{"formula": "hexagonal LuSi2", "case": "(0001)-plane biaxial strain: +1.5%, cell clamped out of plane", "xc": "MACE-MPA-0 (machine-learned potential)", "lowest q = 0 optical phonon frequency ν_opt (minus sign if imaginary) [cm^-1]": 138.9}
{"formula": "GaAlO3", "sg": "R-3c", "xc": "GGA-PBE", "lowest q = 0 optical phonon frequency ν_opt (minus sign if imaginary) [cm^-1]": -162.7}
{"formula": "InGaSb2", "sg": "P3m1", "xc": "PET-OMat-S (machine-learned potential)", "lowest q = 0 optical phonon frequency ν_opt (minus sign if imaginary) [cm^-1]": 31.55}
{"formula": "YGaO3", "sg": "C2/m", "xc": "GGA-PBEsol", "lowest q = 0 optical phonon frequency ν_opt (minus sign if imaginary) [cm^-1]": -48.16, "average high-frequency dielectric constant": 4.288, "n_avg (long-wavelength limit, mean over directions)": 2.071}
{"formula": "Mg3Cd", "sg": "Pm-3m", "case": "+0.8% uniaxial strain along [001]", "xc": "CHGNet 0.3.0 (machine-learned potential)", "lowest q = 0 optical phonon frequency ν_opt (minus sign if imaginary) [cm^-1]": 39.43}
{"formula": "NiAs2", "sg": "C2/c", "xc": "GGA-PBE", "lowest q = 0 optical phonon frequency ν_opt (minus sign if imaginary) [cm^-1]": 85.25}
{"formula": "CaMg2Sb2", "sg": "P-3m1", "xc": "GGA-PBEsol", "lowest q = 0 optical phonon frequency ν_opt (minus sign if imaginary) [cm^-1]": 81.79}
{"formula": "Lu2ScGa9", "sg": "P-3m1", "xc": "PET-MAD-S 1.6 (machine-learned potential)", "lowest q = 0 optical phonon frequency ν_opt (minus sign if imaginary) [cm^-1]": 72.96}